Computed values

According to r²SCAN, Zn<sub>6</sub>TiLu<sub>5</sub> (Immm, #71) has a speed of sound (longitudinal, polycrystalline) of 3.792 km/s, a transverse wave speed c<sub>T</sub> in a polycrystalline solid of 2.144 km/s and a Debye temperature from elastic constants of 262.4 K. At the LDA level, Ag2IrI6 (R-3) (remark: without LO-TO splitting) shows a highest optical phonon frequency at Γ of 184 1/cm. At the MACE-MPA-0 (machine-learned potential) level, CrTi<sub>2</sub>N<sub>3</sub> (I4/mmm, #139) shows a lowest zone-centre optic mode frequency (negative when imaginary) of 154.3 1/cm. At the r²SCAN level, TiRh (P4/mmm) (-2% biaxial strain in the (001) plane) (remark: doubtful) shows an energy relative to the unstrained structure of 9.517 meV/atom. According to PBEsol+D3(BJ), Cd2SiGeP3Sb (P1) (remark: doubtful: it includes the strain energy of another functional's geometry) has a ΔE<sub>f</sub> of 0.01 eV atom⁻¹. At the SCAN level, AlInPAs (Pmn2<sub>1</sub>, #31) shows a volume of 24.0 Å³ per atom. At the r²SCANh level, ZnHg<sub>2</sub>SeTe<sub>2</sub> (P3m1, #156) (at 4 GPa) shows a computed lowest direct bandgap of 0.268 eV. According to GGA-PBEsol, Pd<sub>6</sub>HfGe<sub>6</sub> (P6/mmm, #191) has a ΔE<sub>f</sub> of -0.40 eV atom⁻¹. At the PET-OMat-S (machine-learned potential) level, Y2Co5As2 (P4/mmm) shows a ΔE<sub>f</sub> of -0.34 eV atom⁻¹. According to revTPSS, Sc2CdS4 (Fd-3m) has a conduction-band effective mass of 0.26 m₀. At the MACE-MPA-0 (machine-learned potential) level, tetragonal dichromium boride (ε<sub>biax</sub> = +2% in the (001) plane, all other strains zero) shows an energy relative to the unstrained structure of 15.79 meV/atom and an average of the two in-plane principal stresses (tension taken as positive) of 12.95 GPa. According to r²SCAN, Ag2CeN2 (P-3m1, no. 164) has a mean density of states in a window of roughly ±0.2 eV centred on E<sub>F</sub> of 0.119 states/eV per atom.